Q: What does DFT-PBEsol give for the (010) surface plane of Sc2InN3 (Immm) (slab thickness = 6.8 Å)?
A: The electron affinity (EA) is 3.00 eV.

Q: What does DFT (LDA) give for the (11-20) surface plane of Ga5P2As2Sb (R3m) (slab thickness = 6.1 Å)?
A: The electron affinity (EA) is 4.88 eV.

Q: What does DFT-HSE06 give for the (001) surface plane of NaAsF6 (Fm-3m) (slab thickness = 8.1 Å)?
A: The electron affinity (EA) is 3.99 eV.

Q: What does DFT-PBE give for the (10-10) surface plane of 2H-GaCuO2 (slab thickness = 10.5 Å)?
A: The electron affinity (EA) is 4.52 eV.